Calculated properties

Formula & System & Method & Remark & Transition-state level on the energy profile, with the gas-phase reactant as zero [eV] \\
\hline
elementary step MoF6* → MoF5* + F* on O-covered Mo(321) with 10.8 preadsorbed O atoms per nm² & supercell area of 1.11 nm² & r²SCAN+rVV10//rev-vdW-DF2 & the same calculation in rev-vdW-DF2 missed its lab check on clean surfaces' barriers; the layer rearranges into a higher form than its reference, and a lower one may exist; further bonds break past the saddle & -2.00 \\
elementary step HCOOH* → HCOO* + H* on O-covered Ru(0001) with 9.8 preadsorbed O atoms per nm² & supercell area of 1.02 nm² & optB88-vdW//rev-vdW-DF2 & the same calculation in rev-vdW-DF2 missed its lab check on clean surfaces' barriers; any barrier to entering the layer is left out & -0.22 \\
reaction Rh(acac)(cod)* → Rh(cod)* + acac* on Rh(211) precovered with 7.9 NH per nm² & 1.78 nm² cell, acac: acetylacetonate, cod: 1,5-cyclooctadiene & rev-vdW-DF2 & this method missed its lab check on clean surfaces' barriers; any barrier to entering the layer is left out & -0.36 \\
reaction IrCp(CO)2* → IrCp(CO)* + CO* on Ir(111) precovered with 5.0 O per nm² & supercell area of 1.61 nm² & rev-vdW-DF2 & this method missed its lab check on clean surfaces' barriers & -2.31 \\